Simulation summary

MACE-MPA-0+D3(BJ) (machine-learned potential) predicts that SrSc2HfO6 (P4/mmm, No. 123) has a formation energy of -3.1 eV per atom.
DFT-r2SCAN gives TaGaF3 (Pm-3m, No. 221) (cell parameters taken from VGaF3) (remark: doubtful: a missing or small moment may come from starting with too little spin, or none) an average DOS within approximately ±0.4 eV of the Fermi level of 0.972 states/eV per atom.
DFT-PBEsol gives BaSrScFeO6 (F-43m) (on the lattice of BaSrLaFeO6) a largest single-site spin moment (m_max) of 2.346 Bohr magnetons.
DFT-r2SCAN predicts that LaCu3O4 (Pm-3n, No. 223) (under 12 GPa pressure) has an average DOS within approximately ±0.4 eV of the Fermi level of 0.385 states/eV per atom.
DFT-PBEsol predicts that CrGaF6 (R-3, No. 148) has a largest single-site spin moment (m_max) of 2.701 Bohr magnetons.
DFT (LDA) predicts that W3Te4 (P63/m, No. 176) has a lowest optical phonon frequency at Γ (imaginary shown as negative) of 54.25 cm^-1.
EAM (force field) gives Cu3W13 (Amm2, No. 38) a cell volume per atom of 15 Å3/atom.
DFT-r2SCAN gives Ti6AlSn (Pmm2, No. 25) a cell volume per atom of 17 Å3/atom.
vdW-DF2 gives TiS2 (Pa-3, No. 205) a polycrystalline transverse sound velocity of 3.587 km/s and a θD^el of 444.4 K. In experiments on TiS2 (P-3m1), the Debye temperature is 234 K (powder, calorimetric, from T^3 term, counting one atom per formula unit, low-temperature heat capacity).
DFT-HSE06 gives ordered MgTe0.2Se0.8 (Immm, No. 71) a theoretical VBM–CBM gap of 1.6 eV.
HSE06+D3 predicts that C3H12AlN (R3m) has a ρ_calc of 0.930 g/cc, a mean nearest-neighbor separation of 1.233 Å, a lattice parameter a of 9.171 Å, a cell length c of 6.551 Å and a mean bond length between the Al site and its 3 nearest neighbours of 1.601 Å.
DFT-PBEsol gives KNaTa2O6 (Amm2, No. 38) (under biaxial strain of +1.5% in the (100) plane) a strain along the (100) plane normal of -0.675 %.
HLE16 predicts that Sc2TaNbN4O2 (Pm, No. 6) has a CBM effective mass of 2.66 mₑ.
DFT-r2SCAN gives Nb2Co3Al (P4/mmm, No. 123) a formation energy of -0.2 eV per atom.
DFT (LDA) gives SrHfGe2O6 (F-43m) a cell volume per atom of 12 Å3/atom.
vdW-DF-cx predicts that Ru3PtAl4 (R-3m, No. 166) has a theoretical VBM–CBM gap of 0.0 eV.